Calculated properties

With harmonic transition-state theory on RPBE//rev-vdW-DF2, we obtain for CH3CH(a) → CH2CH(a) + H(a) on the Mo(111) facet a log10 of the rate constant of the forward reaction in s⁻¹ at 200 °C of 9.3, a log10 of the rate constant of the forward reaction in s⁻¹ at 300 °C of 9.7, a log10 of the rate constant of the forward reaction in s⁻¹ at 400 °C of 10.1 and a base-10 logarithm of the per-site reverse rate constant in s⁻¹ at 300 °C and unit coverages of 7.1.
Calculations on CH2C(CH2)CO* → CH2CCH2* + CO* on Ru(0001) with harmonic transition-state theory on RPBE//rev-vdW-DF2 yield a log10 of the rate constant of the forward reaction in s⁻¹ at 200 °C of 12.0, a log10 of the rate constant of the forward reaction in s⁻¹ at 300 °C of 12.4, a log10 of the rate constant of the forward reaction in s⁻¹ at 400 °C of 12.6 and a base-10 logarithm of the per-site reverse rate constant in s⁻¹ at 300 °C and unit coverages of 3.4.